Simulation summary

## pentatitanium trisilicide (Ti₅Si₃) (space group P6₃/mcm, #193), point defect Y_Si
r²SCAN results
magnetic moment of Y: 0.09 μB
relaxation volume: 14.3 Å³
shortest Y-Ti distance: 2.68 Å
shortest Y-Si distance: 2.96 Å